Formula  Case  Theory  Remark  Activation barrier (from the adsorbed state) [eV]  Transition-state energy (relative to the separated reactants) [eV]  Reverse barrier (from the adsorbed products) [eV]  Overall barrier (largest rise from any state to a later one, desorption included) [eV]
β-Si₃N₄(0001) (NH₂: 6.0 nm⁻², NH: 6.0 nm⁻²)  etch step (*N)2(*NH)Si(OH) + H2O(g) + H2O(g) → (*N)(*NH)Si(OH)2 + *NH + H2O(g) (H2O breaking the Si-N back bond (to *N), with a second H2O as the proton's relay), 1.50 nm² cell  RPBE//r2SCAN+rVV10  r2SCAN+rVV10 missed its lab check on barriers; a lower path may exist  2.42  1.98  0.25  2.42